- amorphous oxide of In and Ga in the atomic ratio 1:5, O atom (bonded to 1 In and 2 Ga; to 1 In and 3 Ga without the defect; 3.28 Å from the defect) at interstitial H (charge +1; as a hydroxyl; nearest metals Ga at 2.4 Å, Ga at 2.6 Å, Ga at 2.9 Å, Ga at 2.9 Å and In at 3.1 Å): HSE06 on r2SCAN geometries (remark: such values missed their lab check; a learned potential made the glass; includes a lasting rearrangement of the glass) ¹⁷O QCC (C_Q) 3.86 MHz
- amorphous oxide of In and Ga in the atomic ratio 1:1, O atom (bonded to 2 In and 1 Ga; 3.77 Å from the defect) at interstitial H (charge +1; as a hydroxyl; nearest metals Ga at 2.4 Å, Ga at 2.7 Å, In at 2.8 Å, In at 2.8 Å and In at 2.8 Å): r2SCAN meta-GGA (remark: such values missed their lab check; a learned potential made the glass) ¹⁷O QCC (C_Q) 4.78 MHz, ηQ 0.28
- amorphous oxide of In and Ga in the atomic ratio 3:1, O atom (bonded to 4 In; 2.70 Å from the defect) at interstitial H (charge -1; as a hydroxyl; nearest metals In at 2.6 Å, In at 2.6 Å, In at 2.9 Å, In at 3.2 Å and In at 3.5 Å): HSE06 on r2SCAN geometries (remark: such values missed their lab check; a learned potential made the glass; metals trap two of the electrons, and in HSE06 such forms are almost never as stable as charge +1) ¹⁷O QCC (C_Q) 2.76 MHz
- amorphous In-Ga-Zn oxide (In:Ga:Zn = 2:1:3), O atom (bonded to 2 In and 2 Zn; 3.43 Å from the defect) at an O vacancy holding one H (charge +1; as H on metal; the missing O was bonded to 3 In; nearest metals In at 2.1 Å, In at 2.2 Å, In at 2.6 Å, Ga at 2.7 Å and Ga at 3.2 Å): r2SCAN meta-GGA (remark: such values missed their lab check; a learned potential made the glass) ¹⁷O QCC (C_Q) 1.82 MHz, ηQ 0.55